1. wurtzite GaN alloyed with Gd at 4.17% of the cation sites, cell relaxed to zero stress, single Ga46Gd2N48 SQS, lowest-energy polarization inversion path found with no imposed uniformity, 48 f.u.: r²SCAN+rVV10 (remark: 4f levels left out) volume per cation at the transition state 23.75 Å3, axial ratio c/a of the saddle-point configuration 1.654, calculated bandgap (at the transition state) 2.1 eV
2. InAs, point defect Se_As, defects of charge +1 at 1 × 10²⁰ cm⁻³, no scattering by free electrons or holes: HSE06 (partly with r²SCAN force constants) + T-matrix and Boltzmann transport (remark: the same calculation in r2SCAN missed its lab check on dopants that give free carriers) average mass-only phonon-defect scattering rate at 0.5 THz 6.9e-05 ns⁻¹, average mass-only phonon-defect scattering rate at 1 THz 0.0017 ns⁻¹, average mass-only phonon-defect scattering rate at 1.5 THz 0.024 ns⁻¹, average mass-only phonon-defect scattering rate at 2 THz 0.028 ns⁻¹
3. bare Ru(0001) surface, band of the C-H stretch of CH bonded to two C and Ru (the lower in wavenumber of 2 such; 2 modes per cell) at the reacting site after the step aniline → NHPh* + H* (aniline dissociates at a bond to H), 1.0 nm² per periodic cell: GGA-PBEsol (remark: such values missed their lab check in r2SCAN+rVV10; the product may have lower forms) ω_harm (intensity-weighted mean) 2964 1/cm
4. an O vacancy near the interface of amorphous HfO2 on amorphous InGaZnO4, 5.2 Å into the amorphous InGaZnO4 from interface 2, at a site bonded to 1 Ga + 2 In: r²SCAN (remark: one site in one model; one charge is only metastable; the glass itself may hold the carrier; includes a wider rearrangement of the stack; not converged with the cell's size; a lower structure may be missing; the same calculation in HSE06 missed its lab check) defect level (+2/0) above EV of a-InGaZnO4 1.79 eV
5. clean amorphous InGaZnO4 surface, Si atom (in SiH3; bonded to 3 H, and to O of the surface) of reacted SiH4 (split into SiH3 (on O) and H (on Ga)), adsorbed at an areal density of 0.86/nm²: PBEsol ΔSCF on r²SCAN+rVV10 geometries (remark: not checked against measurements; one small patch, and a learned potential made the glass; other products may be lower) Si 2p3/2 binding energy shift relative to Si bonded to 4 H in gas-phase SiH4 -0.90 eV
6. a-InGaZnO (In:Ga:Zn = 4:2:3), O atom (bonded to 1 Ga and 3 Zn; 3.26 Å from the defect) at interstitial H (charge +1; as a hydroxyl; nearest metals Zn at 2.3 Å, Zn at 2.4 Å, In at 2.7 Å, In at 2.8 Å and Ga at 2.9 Å): r²SCAN (remark: not checked against measurements; a learned potential made the glass; the structure isn't a minimum in HSE06; includes a lasting rearrangement of the glass; without the cell's charged background, about 0.2 eV higher per unit of positive charge; with the core hole its sign may differ) initial-state O 1s core-level binding energy shift relative to the O average in the defect-free film 0.19 eV, initial-state chemical shift of the O 1s XPS binding energy from the same atom's defect-free value -0.05 eV
7. amorphous In-Ga-Zn oxide (In:Ga:Zn = 1:1:2), Zn atom (neighbours O at 1.93, 1.93, 1.98 and 2.11 Å; nearest metal Zn at 2.81 Å), defect-free, quenched sample 2: r²SCAN (remark: not checked against measurements; a learned potential made the glass) initial-state Zn 1s core-level binding energy shift relative to the Zn average in the defect-free film 0.05 eV
8. the gas-phase reaction Ti(NH2)3(NMe2) → Ti(NH2)2(NMe2) + NH2: a collision-limit estimate on ωB97M-V//PBE0-D3(BJ) (remark: not checked against measurements) upper-limit estimate of log10(k∞ / s⁻¹) at T = 200 °C -20.3, upper-limit estimate of log10(k∞ / s⁻¹) at T = 300 °C -13.6, upper-limit estimate of log10(k∞ / s⁻¹) at T = 400 °C -8.9
9. HfF4(100), reaction Hf* + 4 F* + 4 SiCl4(g) → Hf vacancy + HfCl4(g) + 4 SiFCl3(g) at a top Hf atom (originally bonded to 6 F), 1.52 nm² slab cell: ωB97M-V//r²SCAN+rVV10 (remark: r2SCAN+rVV10 missed its lab check on which materials etch) overall reaction energy, normalized per atom removed 2.35 eV
10. hydroxylated m-HfO2(-111) with terminal and bridging OH coverages of 2.3 and 2.3 nm⁻², C atom (bonded to H and 3 F) of intact adsorbed CHF3, adsorbed at an areal density of 0.76/nm²: r²SCAN+rVV10 length of the C–H bond 1.09 Å, length of the shortest carbon–fluorine bond 1.32 Å, maximum bond distance r_max(C–F) 1.39 Å, z coordinate relative to the highest non-hydrogen atom of the slab without adsorbate 1.3 Å
11. Zn/O co-substituted wurtzite AlN (8.33% of cation sites Zn, 8.33% of anion sites O), cell relaxed to zero stress, single Al44Zn4N44O4 SQS, lowest-energy polarization inversion path found with no imposed uniformity, 48 f.u.: r²SCAN (remark: not checked against measurements) energy barrier for polarization reversal 85.8 meV per formula unit
12. dissociative electron ionisation of an isolated AsO2H molecule into AsO2⁺, atomic hydrogen and 2 outgoing electrons: ωB97M-V//ωB97X-D3(BJ) (remark: not checked against measurements) thermodynamic threshold energy at 0 K 12.90 eV
13. non-crystalline Al2O3 with 7.2 surface OH groups per square nanometer, reaction [C5HF6O2]* + Mo(CO)6 → [C5HF6O2]Mo(CO)5* + CO at a full inhibitor layer of hexafluoroacetylacetone (enol) (bound by Hhfac + OH* → C5HO2F6* + H2O; 2.7 per nm²), less one molecule per cell,, 1.11 nm² slab cell, gas phase at 10 Pa: transition-state theory on ωB97M-V//r²SCAN+rVV10 (remark: not checked against measurements; one patch of a glass that a learned potential made; the slab has a lower form; with estimated vibrations) log10(r_net / s⁻¹) per site at 150 °C, competing reactions neglected -13.7, log10(r_net / s⁻¹) per site at 250 °C, competing reactions neglected -11.1, log10(r_net / s⁻¹) per site at 350 °C, competing reactions neglected -9.4
14. added hydrogen atom in amorphous Ta50N32O18, saddle point that sets the percolation threshold energy in one cell, nearby Ta at 1.86, 1.93 and 1.96 Å: r²SCAN (remark: a learned potential made the glass) imaginary vibrational frequency of H in the fixed host (lowest of three modes) 449 cm⁻¹, ν2 of H (fixed host, ν1 ≤ ν2 ≤ ν3) 1276 1/cm, vibrational frequency ν_max of H (highest of 3 modes, fixed host) 1791 1/cm
15. gaseous AlF3(NHMe2), name: (dimethylamine)trifluoroaluminium: PBE0-D3(BJ)//ωB97X-D3(BJ) (remark: not checked against measurements) vertical ionization energy 11.90 eV, adiabatic ionisation energy (cation relaxes to weakly associated fragments) 9.53 eV
16. gaseous Ga(OiPr)2⁻, singlet, anion of: diisopropoxogallium: ωB97X-D3(BJ) energy of zero-point vibrations 5.295 eV
17. monoclinic ZrO2 (space group P21/c), interstitial C, charge +3, spin 1/2, about C1 symmetry, nucleus: O with 1 C at 1.39 Å and 3 Zr at 2.26 to 2.32 Å, 1.39 Å from the atom with the most spin: r²SCAN on HSE06 geometries (remark: this charge is never the stable one) nuclear quadrupole coupling constant of ¹⁷O -7.57 MHz, N↑ − N↓ in the atom's Voronoi cell 0.071 electrons
18. reaction Zr(MeCp)* → Zr(cyclo[C(CH2)CHCHCHCH])* + H* on Si-terminated ZrSi2(021) (axes c < a < b): harmonic transition-state theory on RPBE//rev-vdW-DF2 (remark: the barrier may be too low, as DFT didn't follow the whole path) log10(kf/s⁻¹) at 200 °C -0.7, log10(kf/s⁻¹) at 300 °C 1.6, log10(kf/s⁻¹) at 400 °C 3.2, log10 of the backward rate constant in site⁻¹ s⁻¹ at 300 °C and unit coverages 2.1
19. aqueous conversion of [Sc(C2H5NO2)(OH)(H2O)4]²⁺ (pentagonal bipyramidal, singlet, ligand bound by 2 carboxyl O, protonated at amine N) to [Sc(C2H5NO2)(OH)(H2O)5]²⁺ (capped octahedral, singlet, ligand bound by 1 carboxyl O, protonated at amine N), balanced by liquid water; ligand, in any protonation state: glycinate: LC-ωPBE-D3(BJ)/SMD//B3LYP-D4 with no outer waters (remark: not checked against measurements) standard Gibbs free energy change at 25 °C 13.3 kJ/mol
20. gas-phase reaction TaCl(OH)4 → Ta(OH)4 + Cl: a collision-limit estimate on ωB97M(2)//PBE0-D3(BJ) (remark: not checked against measurements) upper-limit estimate of log10(k∞ / s⁻¹) at T = 200 °C -30.5, upper-limit estimate of log10(k∞ / s⁻¹) at T = 300 °C -22.1, upper-limit estimate of log10(k∞ / s⁻¹) at T = 400 °C -16.2
21. gaseous Pb(OH)2⁻, doublet, anion of: dihydroxolead: ωB97X-D3(BJ) centre-to-ligand Pb–O distance 2.192 Å, O–Pb–O valence angle 92 degrees
22. reaction MoO2(CH3C(O)CHC(CH2)O)(acac)* → MoO2(acac)* + CH3C(O)CHC(CH2)O* on Mo(111), acac: acetylacetonate: r²SCAN+rVV10//rev-vdW-DF2 (remark: this method puts whole depositions too far uphill) ΔE_rxn (species adsorbed separately) -0.51 eV
23. A-type La2O3, point defect V_La, charge -2, spin 1/2, about Cs symmetry, nucleus: La with 7 O at 2.33 to 2.78 Å, 2.78 Å from the atom with the most spin: PBEsol on HSE06 geometries (remark: this charge is never the stable one; the state is in doubt; the isotropic part lacks core polarization) A_iso(¹³⁹La) -2.39 MHz, anisotropic HF constant b of ¹³⁹La (defined by A∥ = a + 2b) 5.83 MHz
24. (111) face of silicon whose topmost atoms each carry a single hydrogen atom, C atom (in C9H24HfN3; bonded to 3 H and N; one of 3 alike) of the adsorbed product of the step Si-H* + Hf(NEtMe)4 → Si-Hf(NEtMe)3* + HNEtMe, adsorbed at an areal density of 0.87/nm²: HSE06 ΔSCF on r²SCAN+rVV10 geometries (remark: not checked against measurements; the product may have lower forms) carbon 1s core-level shift (CLS) from the C site with 3 H and one N as nearest neighbours in an isolated Hf(NEtMe)4 molecule -0.12 eV